Simulation summary

3R-molybdenum(IV) sulfide (R3m), C interstitial (Cᵢ); HSE06 (remark: a lower state may be missing; a charge may not be stable; this method missed its lab check); transition level ε(2-/-) measured from the VBM: 1.03 eV; transition level ε(2-/-) measured down from the CBM: 0.27 eV
single Cr adatom on a freestanding 1T-HfS₂ monolayer; HSE06 (remark: such values missed their lab check); acceptor ionization energy (-/0): 2.22 eV; transition level ε(-/0) measured down from the CBM: -0.04 eV; vacuum-referenced (0/-1) charge transition level: -4.84 eV
Ge4SeS3 (P-1), interstitial Li, an ordered alloy; DD-RSH-CAM + a hydrogenic model with r2SCAN's band mass (remark: a lower state may be missing; this method missed its lab check); transition level ε(0/+) measured from the VBM: 1.54 eV; donor ionization energy (0/+): 0.03 eV
Lu-for-W substitution in a freestanding 2H-phase WS₂ monolayer; rev-vdW-DF2 (remark: such values missed their lab check); transition level ε(2-/-) measured from the VBM: 1.89 eV; transition level ε(2-/-) measured down from the CBM: -0.02 eV; vacuum-referenced (-1/-2) charge transition level: -4.04 eV
4H-silicon carbide (P6₃mc), Ru dopant on a Si site (RuSi), at the h site of Si, total magnetic moment 1 μ_B for q = +1 and 0 μ_B for q = 0; r2SCAN (remark: this method missed its lab check); transition level ε(0/+) measured from the VBM: 0.46 eV; donor ionization energy (0/+): 2.15 eV
Al2 As1 Sb1 (P4̄m2), O interstitial (Oᵢ), ordered alloy; DD-RSH-CAM (remark: not converged with the cell's size; a lower state may be missing; spin-orbit coupling matters here, and is left out; a charge may not be stable; this method missed its lab check); transition level ε(0/+) measured from the VBM: 0.11 eV; donor ionization energy (0/+): 1.31 eV
HfZrO4 (Cmmm), Se on O's site, on the 4j site with 2 Hf + 1 Zr neighbours at a mean 2.10 Å; G0W0 from r2SCAN + r2SCAN relaxation energies (remark: the host's gap may be too narrow; not converged with the cell's size; not checked against measurements); transition level ε(0/4+) measured from the VBM: 2.16 eV
zircon-type ZrSiO₄, Pt interstitial (Ptᵢ); DD-RSH-CAM (remark: a lower state may be missing; spin-orbit coupling matters here, and is left out; less sure for a partly filled d or f shell; a charge may not be stable; this method missed its lab check); transition level ε(0/+) measured from the VBM: 4.22 eV; donor ionization energy (0/+): 3.78 eV
monoclinic HfO2 (P21/c), N on O's site next to N on O's site, on the O site with 4 Hf neighbours at a mean 2.20 Å and the O site with 4 Hf neighbours at a mean 2.20 Å, net spin 1 μB at charge -1 and 0 μB at charge -2, in a metastable form at charge -2; DD-r2SCAN (remark: one charge is never the lowest (negative U); the pair isn't bound at some charges); transition level ε(2-/-) measured from the VBM: 2.47 eV; transition level ε(2-/-) measured down from the CBM: 4.11 eV
trigonal yttrium oxyfluoride, Pd interstitial (Pdᵢ); HSE06 (remark: a lower state may be missing; less sure for a partly filled d or f shell; a charge may not be stable; the carriers may be the host's own; the host's gap may be too narrow; this method missed its lab check); transition level ε(3+/4+) measured from the VBM: 1.07 eV; transition level ε(3+/4+) measured down from the CBM: 5.57 eV
Mg3CdTe4 (P-43m), interstitial Cr, an ordered alloy; HSE06 (remark: a lower state may be missing; spin-orbit coupling matters here, and is left out; less sure for a partly filled d or f shell; the host's gap may be too narrow; this method missed its lab check); transition level ε(+/2+) measured from the VBM: 0.35 eV; transition level ε(+/2+) measured down from the CBM: 2.40 eV
galena (lead sulphide) (Fm3̄m), H interstitial (Hᵢ); DD-RSH-CAM + a hydrogenic model with r2SCAN's band mass (remark: spin-orbit coupling matters here, and is left out; this method missed its lab check); transition level ε(0/+) measured from the VBM: 0.59 eV; donor ionization energy (0/+): 0.00 eV
diamond cubic Si (Fd-3m), Ag on Si's site next to interstitial H, in its lowest form at each charge; HSE06 (remark: the spin is unsure); transition level ε(0/+) measured from the VBM: 0.22 eV; linear pressure coefficient of ε(+1/0) − E_VBM: 30 meV/GPa; rate of change with pressure of EC − ET for the (+1/0) level: -47 meV/GPa
tetragonal germanium oxide, O vacancy (VO), N↑ − N↓ equivalent to 0 μB at q = +2 and 1 μB at q = +1; DD-r2SCAN (remark: one charge is never the lowest (negative U)); transition level ε(+/2+) measured from the VBM: 3.41 eV; transition level ε(+/2+) measured down from the CBM: 1.59 eV
LiNbO3-type lithium tantalate, Pt dopant on a Li site (PtLi); r2SCAN with HSE06 band edges (remark: spin-orbit coupling matters here, and is left out; less sure for a partly filled d or f shell; the host's gap is unsure); transition level ε(+/3+) measured from the VBM: 3.24 eV; transition level ε(+/3+) measured down from the CBM: 2.20 eV; transition level ε(-/+) measured from the VBM: 3.42 eV; transition level ε(-/+) measured down from the CBM: 2.02 eV
OH_Te defect in free-standing single-layer 2H-WTe₂; r2SCAN+rVV10 (remark: the same atoms are lower as another defect; such values missed their lab check); transition level ε(0/+) measured from the VBM: 0.50 eV; donor ionization energy (0/+): 0.67 eV; vacuum-referenced (+1/0) charge transition level: -4.38 eV; acceptor ionization energy (-/0): 1.31 eV; transition level ε(-/0) measured down from the CBM: -0.14 eV; vacuum-referenced (0/-1) charge transition level: -3.57 eV
cubic diamond (carbon), Al-S pair (AlC–SC), lowest-energy configuration for each charge state; HSE06; acceptor ionization energy (-/0): 4.50 eV; linear pressure coefficient of ε(0/-1) − E_VBM: 5 meV/GPa; rate of change with pressure of EC − ET for the (0/-1) level: 0 meV/GPa
additional ruthenium atom in the amorphous Y₂Si₂O₇ matrix, ground-state site in each structural model, averaged over models; r2SCAN (remark: not checked against measurements; a learned potential made the glass); transition level ε(3+/4+) measured from the VBM: 0.92 eV
zircon-type hafnium orthosilicate, Mn interstitial (Mnᵢ); HSE06 (remark: a lower state may be missing; less sure for a partly filled d or f shell; a charge may not be stable; the host's gap may be too narrow; this method missed its lab check); acceptor ionization energy (-/0): 6.15 eV; transition level ε(-/0) measured down from the CBM: 1.10 eV; transition level ε(2-/-) measured from the VBM: 6.25 eV; transition level ε(2-/-) measured down from the CBM: 0.99 eV; transition level ε(3-/2-) measured from the VBM: 6.40 eV; transition level ε(3-/2-) measured down from the CBM: 0.85 eV
α-quartz silicon dioxide (P3₂21), C-S pair (CSi–SO), lowest-energy configuration for each charge state; HSE06 (remark: its two charges lie on unlike sites or axes; not checked against measurements); transition level ε(0/+) measured from the VBM: 2.07 eV; linear pressure coefficient of ε(+1/0) − E_VBM: -48 meV/GPa; rate of change with pressure of EC − ET for the (+1/0) level: 153 meV/GPa
S3 Se1 Zn4 (P4̄3m), Co interstitial (Coᵢ), ordered alloy; DD-RSH-CAM (remark: a lower state may be missing; less sure for a partly filled d or f shell; this method missed its lab check); transition level ε(+/2+) measured from the VBM: 1.85 eV; transition level ε(+/2+) measured down from the CBM: 1.86 eV
tetragonal strontium titanium oxide, Os dopant on a Ti site (OsTi), N↑ − N↓ equivalent to 2 μB at q = 0 and 1 μB at q = -1; DD-r2SCAN (remark: depends on the cell's size; may include a distortion of the host itself); acceptor ionization energy (-/0): 3.11 eV; transition level ε(-/0) measured down from the CBM: 0.64 eV
Al3 As4 In1 (P4̄3m), Li dopant on an In site (LiIn), ordered alloy; G0W0 from r2SCAN + r2SCAN relaxation energies (remark: not converged with the cell's size; not checked against measurements); transition level ε(2-/-) measured from the VBM: 0.62 eV
tetragonal PbTiO3 (P4mm), Ni on Ti's site; r2SCAN with HSE06 band edges (remark: less sure for a partly filled d or f shell; the host's gap is unsure; this method missed its lab check); transition level ε(2-/-) measured from the VBM: 0.69 eV; transition level ε(2-/-) measured down from the CBM: 2.37 eV
alpha-aluminium oxide, In dopant on an Al site (InAl), N↑ − N↓ equivalent to 1 μB at q = -1 and 0 μB at q = -2; r2SCAN (remark: one charge is never the lowest (negative U); this method missed its lab check); transition level ε(2-/-) measured from the VBM: 6.63 eV; transition level ε(2-/-) measured down from the CBM: 0.52 eV
2H-molybdenum ditelluride, K dopant on a Mo site (KMo); r2SCAN+rVV10 with HSE06 band edges (remark: a charge may not be stable); transition level ε(0/+) measured from the VBM: 0.12 eV; donor ionization energy (0/+): 1.07 eV; acceptor ionization energy (-/0): 0.35 eV; transition level ε(-/0) measured down from the CBM: 0.84 eV
wurtzite zinc(II) oxide (P6₃mc), Se dopant on an O site (SeO), lowest-energy configuration for each charge state; HSEsol (remark: not checked against measurements); transition level ε(0/+) measured from the VBM: 0.28 eV; linear pressure coefficient of ε(+1/0) − E_VBM: -8 meV/GPa; rate of change with pressure of EC − ET for the (+1/0) level: 23 meV/GPa
β-Si3N4 (P63/m), Mg on Si's site next to Mg on Si's site, in its lowest form at each charge; DD-r2SCAN (remark: the pair may not be bound; not checked against measurements); transition level ε(3-/2-) measured from the VBM: 2.62 eV; linear pressure coefficient of ε(-2/-3) − E_VBM: 29 meV/GPa; rate of change with pressure of EC − ET for the (-2/-3) level: -15 meV/GPa
cubic aluminum antimonide, Br dopant on a Sb site (BrSb); DD-RSH-CAM (remark: spin-orbit coupling matters here, and is left out); transition level ε(0/2+) measured from the VBM: 0.91 eV; transition level ε(0/2+) measured down from the CBM: 0.88 eV
rhombohedral Bi2Se3 (R-3m), interstitial O; DD-RSH-CAM (remark: a lower state may be missing; spin-orbit coupling matters here, and is left out; a charge may not be stable; this method missed its lab check); transition level ε(2-/0) measured from the VBM: 0.47 eV; transition level ε(2-/0) measured down from the CBM: 0.28 eV
tellurium-I, substitutional I atom (ITe); HSE06 + a hydrogenic model with r2SCAN's band mass (remark: an unsure finite-size correction; spin-orbit coupling matters here, and is left out; this method missed its lab check); transition level ε(0/+) measured from the VBM: 0.61 eV; donor ionization energy (0/+): 0.00 eV
bixbyite indium sesquioxide (Ia3̄), F interstitial (Fᵢ), N↑ − N↓ equivalent to 2 μB at q = +1 and 1 μB at q = 0; HISS (remark: the same atoms are lower as another defect; the host itself traps this carrier about as well; this method missed its lab check); transition level ε(0/+) measured from the VBM: 0.62 eV; donor ionization energy (0/+): 2.93 eV